DFT results

| crystal | space group | system | theory | remark | result | observed |
|---|---|---|---|---|---|---|
| Ga3InPSb3 | #156 | ε_[0001] = -1%, uniaxial | HSE12+SOC | - | V/N 27.8 A^3/atom | - |
| Si3C | #164 | ε_[11-20] = +2%, uniaxial | GGA-PBEsol | - | average DOS within approximately ±0.2 eV of the Fermi level 0.198 states/eV per atom; elastic strain energy 2.280 meV/atom; axial stress under uniaxial loading (tensile positive) 2.792 GPa | - |
| Ca3S2Te | #164 | - | r²SCAN | - | effective mass of electrons 0.41 m0 | - |
| BAl4As4Sb | #119 | shear strain of +1.5% between the [100] and [001] directions | GGA-PBEsol | - | lowest zone-center optical phonon frequency (negative if imaginary) 52.61 1/cm | - |
| Pb2RuMgO6 | #12 | - | r²SCAN | doubtful | lowest zone-center optical phonon frequency (negative if imaginary) 54.41 1/cm | - |
| Ga3RhSr | #107 | - | GGA-PBEsol | - | bulk modulus 74 GPa | - |
| Cu3Ti2 | #12 | - | HSEsol | - | average DOS within approximately ±0.2 eV of the Fermi level 0.395 states/eV per atom | - |
| bismuth oxyselenide | #139 | - | GGA-PBEsol | - | polycrystalline shear modulus in the Voigt-Reuss-Hill approximation 34.44 GPa; VRH Young's modulus 91.35 GPa; elastic constant C11 164.9 GPa; elastic constant C12 78.50 GPa; elastic constant C13 47.81 GPa | Young's modulus 59.9 GPa |
| chalcopyrite AgGaS2 | I-42d | +3% biaxial strain in the (110) plane, other dimensions held | DD-r²SCANH | - | theoretical minimum direct band gap 2.415 eV | unstrained AgGaS2 (I-42d): band gap 2.62 eV (298 K) |
| Hf2MgN | Cmcm | - | GGA-PBEsol | without LO-TO splitting | highest phonon wavenumber at q = 0 (without LO–TO splitting) 561 1/cm | - |
| Ta2C | Fd-3m | - | GGA-PBEsol | - | E_form -0.51 eV/atom | Ta2C (P-3m1): formation enthalpy -47.2 kcal/mol (298 K) |
| BeZnPb2P2As2 | P1 | - | PET-OMat-S (machine-learned potential) | - | lowest zone-center optical phonon frequency (negative if imaginary) 60.93 1/cm | - |